With r2SCAN+rVV10, we obtain for a shorted capacitor of wurtzite AlN (0001) between MoSi2(110) electrodes (8 cation planes thick, tetragonal MoSi2 strained to fit the film, abrupt single-domain model, at the interface that the polarization points toward) (remark: not checked against measurements; an electrode reconstructed) a number of contacts per unit area between film Al and electrode Si atoms of 8.0 per nm², a minimum Al(film)–Si(electrode) interatomic distance d<sub>min</sub> of 2.47 Å, an average Al–Si contact length (Al in the film, Si in the electrode) of 2.67 Å, a number of contacts per unit area between film Al and electrode Mo atoms of 9.3 per nm², a minimum Al(film)–Mo(electrode) interatomic distance d<sub>min</sub> of 2.64 Å and an average Al–Mo contact length (Al in the film, Mo in the electrode) of 2.91 Å.